Computed values

According to HSE, F_O in amorphous In-Ga-Zn-O (In:Ga:Zn = 1:3:6) (site-averaged (n = 3), defect anion environment 1 Ga + 1 Zn, EF at the conduction band minimum, reference states ½F2 and ½O2) (remark: a learned potential made the glass; not checked against measurements; some of its traps are shallow in r2SCAN, and may ionise in a larger cell) has an energy of formation for charge state -1 of 0.55 eV.